Calculations on a surface Ir atom (bonded to 9 Ir, and to F of the adsorbate; 1.2 Å below the adsorbate-free surface's top heavy atom; one of 2 alike) beside intact adsorbed TiF4 on O-covered Ir(111) (0.25 ML, fcc sites, 2×2) (adsorption density 0.98 nm⁻²) with r²SCAN ΔSCF on r²SCAN+rVV10 geometries (remark: its lab check passed, but had no case like this; partly dissociated, with a bond stretched by over 18%; a bond of the surface opens) yield an EB(Ir 4f7/2) (EF = 0, calibrated to one experimental line) of 60.59 eV, an iridium 4f7/2 core-electron binding energy shift (ΔCEBE) from the same level in the substrate of -0.21 eV, a ΔBE_initial(Ir 4f7/2) vs. substrate peak of -0.22 eV and a final-state (screening) contribution to the Ir 4f7/2 binding energy shift from the substrate line of 0.01 eV.
Calculations on B-O bond cleavage in B(OH)2-OSi(OH)3 (a borosilicate glass cluster model) by H3PO4 with H3O⁺ in aqueous solution (3 extra explicit H2O, [preassociated etchant] = 1 M, associative mechanism) with ωB97M-V/C-PCM//B3LYP-D4 (remark: this method missed its lab check) yield a G(reactant complex) − G(separated reactants) at 25 °C of 19.7 kJ/mol, a ΔG_TS1 relative to the sum of the isolated reactants (B–O bond making, T = 25 °C) of 57.3 kJ/mol, a free-energy difference at 25 °C (first intermediate, an adduct, minus separated reactants) of 57.4 kJ/mol, a Gibbs free energy change from the separated reactants to the second intermediate, an adduct, at 25 °C of 73.4 kJ/mol and a Gibbs free energy of the product complex relative to the separated reactants at 25 °C of 47.6 kJ/mol.
Calculations on interstitial O complexed with Hf replacing Al in α-Al2O3 (charge 0, spin 1/2, about C1 symmetry, nucleus: Al with 7 O at 1.88 to 2.12 Å, 1.98 Å from the atom with the most spin) with PBEsol on HSE06 geometries (remark: this charge is never the stable one; the isotropic part lacks core polarization) yield a ²⁷Al isotropic hyperfine coupling constant of -19.0 MHz and a ²⁷Al dipolar hyperfine coupling b (A∥ = a_iso + 2b) of -1.02 MHz.
With r²SCAN with a full core hole, we obtain for an O atom (neighbours Zn at 1.93 Å (which has 4 O), Zn at 1.99 Å (4 O), Zn at 2.00 Å (4 O), Zn at 2.05 Å (4 O)) in amorphous In-Ga-Zn oxide (In:Ga:Zn = 1:1:4) (defect-free, quenched sample 6, 1 eV broadening, energy scale calibrated to ZnO's measured peak) (remark: not checked against measurements; a learned potential made the glass) an absolute height of the 1st of 2 peaks in the oxygen K-edge absorption spectrum of 1.28 Mb and a cross section at the 2nd of 2 maxima in the O K-edge NEXAFS of 0.41 Mb.
With RPBE on r²SCAN geometries, we obtain for V substituted at the Ru position in non-crystalline Ru80P20 (avg. over sites) (remark: not checked against measurements; a learned potential made the glass; sites were chosen for an easy hop of the host's atom) a binding energy of the solute–V_Ru pair at neighbouring sites (positive = bound) of -0.01 eV and an energy barrier for hopping into an adjacent Ru vacancy of 0.68 eV.
With rev-vdW-DF2, we obtain for an ordered monolayer of the sulfonic acid C4H10O3S (R-SO3H → RSO3* + ½ H2, R = butyl) on (100) face of bare copper (4.51 × 10¹⁴ molecules/cm², 2 per cell) (remark: this kind of calculation missed its lab check) a film thickness from the topmost atom of the uncoated substrate to the topmost atom of the monolayer, ignoring hydrogen of 7.0 Å.
Calculations on the reaction Si3H8* → SiH3SiHSiH3* + H* on Co/Si-terminated CoSi(100) precovered with 4.3 PF3 per nm² (1.17 nm² cell) with r²SCAN+rVV10//rev-vdW-DF2 (remark: the same calculation in rev-vdW-DF2 missed its lab check on clean surfaces' barriers; an adsorbate has partly split; the slab's lower magnetic state isn't used; further bonds break past the saddle) yield a reverse activation barrier from the separately adsorbed products of 1.36 eV.
Calculations on Mg replacing Ti in anatase TiO2 [I41/amd] (N↑ − N↓ equivalent to 1 μB at q = +1 and 0 μB at q = 0) with HSE06 + one-dimensional multiphonon theory (remark: the same atoms are lower as another defect; other routes probably dominate; such values missed their lab check badly, and real capture can be far faster) yield a direct nonradiative multiphonon electron capture cross section at T = 300 K, initial charge state +1 of 4.8e-22 cm², a direct nonradiative multiphonon electron capture cross section at T = 150 K, initial charge state +1 of 1.9e-22 cm², a direct nonradiative multiphonon electron capture cross section at T = 450 K, initial charge state +1 of 1.4e-21 cm², an electron capture coefficient Cn at 300 K by direct multiphonon capture, initial charge state +1 of 6.1e-15 cm³/s and an Ea of the electron capture cross section around 300 K, defect initially in charge state +1 of 0.06 eV.
With r²SCAN+rVV10//rev-vdW-DF2, we obtain for CoCl2* decomposition to CoCl* + Cl* over Al/Co-terminated CoAl(110) with 17.6 atoms/nm² of predeposited cobalt (lateral cell area: 0.91 nm²) (remark: the same calculation in rev-vdW-DF2 missed its lab check on clean surfaces' barriers; the energy of spin polarization is rev-vdW-DF2's; it may split as it lands; the barrier may be too high, as the path starts above the reactants' lowest state; the slab's lower magnetic state isn't used; may be off by tenths of an eV, from the treatment of spin) an activation energy (Ea) relative to the adsorbed reactant state of 0.23 eV.
With HISS, we obtain for a silicon vacancy (V_Si) in the vicinity of the Si(111)-SiO2 interface (site with 4 bonded Si neighbours, 4.7 Å into Si from interface 2) (remark: one site in one model; one charge is only metastable; the same calculation in HSE06 missed its lab check) a thermodynamic charge-state transition energy (-1/-2) from the top of the silicon valence band of 1.68 eV.
Calculations on gaseous TaHCl (name: chlorohydridotantalum) with binary-encounter-Bethe (BEB) theory on G0W0 levels//ωB97X-D3(BJ) (remark: not checked against measurements; a ground state's spin is unsure) yield a peak electron-impact TICS of 10.3 Å² and an electron kinetic energy at the ionisation cross-section peak (E_peak) of 60 eV.
With BEEF-vdW on rev-vdW-DF2 geometries, we obtain for an ordered monolayer of the thiol C4H10S (R-SH → RS* + ½ H2, R = butyl) on (10-10) face of bare ruthenium (4.36 × 10¹⁴ molecules/cm², 1 per cell) (remark: not checked against measurements) a ΔE_rxn per molecule (vs uncoated surface + gas, negative if favourable) of -2.23 eV and a work function of the bare surface of 4.96 eV.
Calculations on a Ga atom (bonded to 4 O at 1.84 to 1.95 Å) in amorphous Ga-Zn oxide (Ga:Zn = 2:1) (defect-free, quenched sample 8) with LAK on r²SCAN geometries (remark: such values missed their lab check; a learned potential made the glass) yield a nuclear quadrupole coupling constant C_Q of ⁷¹Ga of 15.8 MHz.
With r²SCAN ΔSCF on HSE06 geometries, we obtain for an O atom (bonded to 3 Zr at 2.00 to 2.14 Å; 2.8 Å from the defect's centre; 4.2 Å into the amorphous ZrO2 from the interface) at an O vacancy (charge 0; 5.6 Å into the amorphous ZrO2 from the interface) in a stack of non-crystalline ZrO2 layer over a non-crystalline Al2O3 underlayer (remark: atoms' shifts narrowly missed their lab check; one small model of the interface) a defect-induced shift in the O 1s binding energy of the same atom of -0.09 eV.
With ωB97M-V/SMD//B3LYP-D4 with 12 explicit outer waters and a learned potential's vibrations, we obtain for the aqueous conversion of [Ca(C4H4O6)(OH)(H2O)5]⁻ (pentagonal bipyramidal, singlet, ligand bound by 1 carboxyl O, protonated at alcohol O ×2) to [Ca(C4H3O6)(H2O)5]⁻ (pentagonal bipyramidal, singlet, ligand bound by 1 alcohol O and 1 carboxyl O, protonated at alcohol O) (balanced by liquid water; ligand, in any protonation state: L-tartrate) (remark: not checked against measurements; unsure by about 10 kJ/mol) a standard Gibbs energy change at 25 °C of 12.0 kJ/mol.
With r²SCAN+rVV10, we obtain for a phosphorus adatom on molybdenum (211) (remark: the slab's magnetism may be an artefact) a shortest interatomic distance to Mo at the top of the lowest hopping barrier of 2.42 Å, a vertical distance above the clean surface's outermost atom at the saddle of the minimum-barrier hop of 1.18 Å, a net Bader charge at the saddle point of the lowest-energy hopping path of -0.86 e and a magnitude of the Hirshfeld atomic spin population N↑ − N↓ of the adatom at the easiest hop's saddle point of 0.01 Bohr magnetons.